Ru₆CoAg (space group P4/mmm), Au-on-Ag substitution (Au_Ag), 1/4 substitution | DFT (r2SCAN) | substitutional energy: -0.80 eV
monoclinic MgWO₄, Ti-on-W substitution (Ti_W), 1/8 substitution | r²SCAN+D3(BJ) (remark: doubtful: it includes the strain energy of another functional's geometry) | substitutional energy: 2.19 eV
Hf3ZrS5Te3 (space group Pm), neutral Te vacancy (next to 1 Hf and 2 Zr), 24-atom cell, from the pure elements | vdW-DF2 (remark: doubtful: it includes the strain energy of another functional's geometry) | formation energy E_f: 2.05 eV
Ti₃AlC₂ MAX phase | r²SCAN+rVV10 | electronic DOS in a window of about ±0.4 eV centered on the Fermi energy: 0.296 states/eV per atom
Ti3FeN (space group Cmcm), (110) surface, 11.4 Å film | DFT (r2SCAN) | work function Φ: 3.09 eV
CaCo₂B₂N (space group I4/mmm), (100)-oriented surface, film 6.9 angstroms in thickness | r²SCAN+rVV10 | net magnetization: 0.30 Bohr magnetons per atom
Ba₃CrN₃ (space group P6₃/m) | SevenNet-0 (machine-learned potential) | volume: 24.8 Å³ per atom
SrPt₂CuSi₂, slab cut parallel to the (101̄0) plane, around 11 Å in thickness, indices relative to the ordered structure's axes | DFT (LDA) | work function Φ: 4.48 eV